Simulation summary

orthorhombic AgInTeS (space group I212121, #24) by PBEsol → mixing energy relative to AgInTe2 and AgInS2 in the I-42d structure 30.62 meV per atom